Crystal; Case; Functional; Remark; Result
parallel bilayer of H-MoTe2 in AbA AbA stacking; 2 GPa out-of-plane compression, bottom-to-top site notation, anions capitalized; optB86b-vdW; "not checked against measurements; sensitive to the choice of valence shells"; "enthalpy relative to AbA BcB stacking 184.57 meV per unit cell; interlayer spacing d (between the facing atomic planes) 3.887 Å"
parallel bilayer of MoSe2 with its upper layer shifted 5/12 of the cell's long diagonal from AbA AbA stacking; under a vertical pressure of 4 GPa, sites lettered from the bottom, anions in capitals, AbA BcB is at 1/3; r2SCAN+rVV10; not checked against measurements; "enthalpy relative to AbA BcB stacking 21.69 meV per unit cell; interlayer spacing d (between the facing atomic planes) 2.948 Å; potential step ΔV (upper minus lower vacuum) -62.3 mV"